Computed values

| Crystal | Case | Functional | Remark | Total ionization cross section at an incident electron energy of 12 eV [Å²] | Total ionization cross section at an incident electron energy of 15 eV [Å²] | Total ionization cross section at an incident electron energy of 20 eV [Å²] | Total ionization cross section at an incident electron energy of 30 eV [Å²] | Total ionization cross section at an incident electron energy of 50 eV [Å²] | Total ionization cross section at an incident electron energy of 70 eV [Å²] |
|---|---|---|---|---|---|---|---|---|---|
| gaseous Al(nBu)Cl2 | name: butyldichloroaluminium | binary-encounter-Bethe (BEB) theory on G0W0 levels//ωB97X-D3(BJ) | not checked against measurements | 0.264 | 2.67 | 7.75 | 14.8 | 20.2 | 21.1 |
| gaseous NClBr2 | name: dibromochloroamine | binary-encounter-Bethe (BEB) theory on G0W0 levels//ωB97X-D3(BJ) | not checked against measurements | 0.553 | 2.51 | 5.80 | 10.0 | 13.2 | 13.6 |